formula  space group  case  functional  surface energy [J/m²]
(110) tetragonal LaYAuZn surface  P4mm, no. 99  10.2-Å-thick slab  r²SCAN+SOC  0.96